At the GGA-PBEsol level, vanadium at the molybdenum position in TaWMo2Co12 [P-6m2] (on 1 of 6 sublattice sites) shows a ΔE_sub of -0.37 eV.
At the r2SCAN+rVV10+SOC level, Sc4RhInGa2 [R-3m] shows a density of states within about 0.2 eV of the Fermi energy of 0.449 states/eV per atom.
According to r²SCAN, a neutral C interstitial in TiPtSi [Pnma] (24-atom cell, from the pure elements) has a defect formation enthalpy ΔHf of 2.11 eV.
At the HSE level, the (110) surface of Ca5Mg4Y [P4/mmm] (5.5 Å film) (remark: doubtful: it includes the strain energy of another functional's geometry) shows a surface formation energy of 0.52 J m⁻².
At the GGA-PBEsol level, the (110) facet of Ba3In2Ge4 [C2/m] (film thickness 8.4 Å) shows a WF of 2.83 eV.
According to r²SCAN, a free-standing 2D crystal of CrSeI [P21/m] (1-layer) has an electron band mass of 0.55 m0.
At the DFT-LDA level, the (100) surface of CaAu2Al [Pnma] (7.5 Å film) (remark: doubtful: it includes the strain energy of another functional's geometry) shows a surface formation energy of 1.53 J m⁻².
In experiments on MoNi4 (I4/m), a = 5.724, c = 3.564 Å (tetragonal, X-ray diffraction). According to r²SCAN, MoNi4 [I4/m] has a length of lattice vector a of 5.671 Å, a cell length c of 3.521 Å, a mass density of 9.699 g cm⁻³, an average nearest-neighbor distance of 2.507 Å and a shortest interatomic contact of 2.505 Å.
According to GGA-PBEsol, V_Se[0] in Y6Te3Se2 [C2/m] (pure-element reservoirs, 33-atom supercell) has a defect formation enthalpy ΔHf of 4.31 eV.
At the r2SCAN+rVV10 level, a neutral O vacancy in K2NaCoN6O12 [Fm-3] (44-atom cell) shows a theoretical widest gap in the density of states around EF of 1.357 eV and a theoretical energy separation between the highest filled and lowest empty states of 1.357 eV.
According to r²SCAN, Sr2Bi2O2Te3 [C2/m] has a cell volume per atom of 28.7 Å3/atom.
According to r²SCAN, In_Bi in LaCu2BiO2Se2 [P4mm] (on 1 of 4 sublattice sites) has a length of lattice vector a of 3.981 Å, a cell length c of 8.893 Å, an average distance from the dopant site to its 4 nearest neighbors of 2.235 Å and a change in cell volume per atom of -0.697 %.
According to PET-OMat-S (machine-learned potential), Pt_Ni (4-fold site) in Ni5B3 [Fmmm] (on 1 of 20 sublattice sites) has a ΔE_sub of 1.14 eV.
At the MACE-MPA-0+D3(BJ) (machine-learned potential) level, Hf2PtS2Se4 [Cm] shows a compression modulus of 43 GPa.
At the HSE level, Bi_Ge (next to 2 Ge and 2 Si) in Sn2SiGe3 [Pmm2] (on 1 of 12 sublattice sites) shows a density of states within about 0.4 eV of the Fermi energy of 0.166 states/eV per atom.
At the DFT-LDA level, Cl_Se in Sc2CuSe4 [I41/amd] (on 1 of 16 sublattice sites) shows a density of states within about 0.4 eV of the Fermi energy of 0.434 states/eV per atom.
At the GGA-PBEsol level, Mg4Al2Ta2SeN7 [Cc] (middle pair) shows an E_int of the pair (< 0 for attraction) of -0.829 eV.
According to r²SCAN, the (010) facet of Na5InO4 [Pmmn] (film thickness 15.2 Å) has an electron affinity (EA) of 1.86 eV.
At the GGA-PBEsol level, the (10-10) facet of MgZnSSe [P63mc] (film thickness 3.5 Å) shows an ionization energy of 5.96 eV.
According to r²SCAN, V_Te[0] (site 2 of 2) in Tl2Cu2GeTe4 [Fmm2] (supercell size: 36 atoms) has a mean outward NN displacement Δr around the defect of 0.269 Å and a greatest distance moved by any host atom of 0.675 Å.
At the HSE level, the (110) facet of CaSc4Ga5 [P4/mmm] (film thickness 4.8 Å) shows a WF of 3.59 eV.
According to HSE, the (010) surface of GaAlTe3 [Cc] (6.3 Å film) has a theoretical Eg^dir of 1.621 eV.
At the r²SCAN level, the (110) facet of Pd4Cu [I4/mmm] (film thickness 5.8 Å) shows a WF of 5.03 eV.
According to GGA-PBEsol, CoGaSn [Ima2] has a cell volume per atom of 15.8 Å3/atom.